formula  space group  theory  remark  net magnetization [μB/atom]
rhombohedral Hf4Os5Ga  R-3m  PBE  -  0.00
tetragonal NpRhIn5  P4/mmm  r2SCAN  -  0.00
trigonal Pa3Os2RhP3  P3m1  r2SCAN  -  0.00
cubic Tl4AuBr3  I-43m  r2SCAN+rVV10  -  0.00
trigonal ScMgB  P-3m1  r2SCAN  -  0.07
monoclinic Pr2ZnO4  C2/m  r2SCAN  4f moments left out  0.00
Rb4Pb2Ti3O7  P-1  r2SCAN  -  0.00
orthorhombic Sr2Fe2O5  Cmmm  HSE06  -  0.00
rhombohedral KMoCl4  R3  r2SCAN  -  0.00
CoTcO3  R3c  r2SCAN+U  -  0.00
cubic Nd4ZnGa3  Im-3m  r2SCAN  4f moments left out  0.00
tetragonal Fe2OBr  P4/mmm  r2SCAN+rVV10  -  0.00
rhombohedral Li4BiS2Cl3  R-3m  r2SCAN+D4  -  0.00
ramsdellite TiO2  Pnma  r2SCAN+rVV10  -  0.00
CsNiF6  P-1  r2SCAN+U  -  0.62
monoclinic NaFe(SeO3)2  P21/c  r2SCAN  -  0.00
Rb2KYBr6  P21/c  r2SCAN+rVV10  -  0.00
K2CuAuCl6  P21  r2SCAN+rVV10  -  0.00
orthorhombic Gd2CuAuGe2  Pmn21  r2SCAN  -  0.00
tetragonal LaZrAs  I4/mmm  r2SCAN  -  0.00
rhombohedral La2NiGeO6  R-3  r2SCAN+U  -  0.00
tetragonal KNaNbOF5  P4/nmm  r2SCAN+rVV10  -  0.00
tetragonal LiCuB2Se4  I-4  r2SCANh  -  0.00
trigonal WSe2  P31m  PBE  -  0.00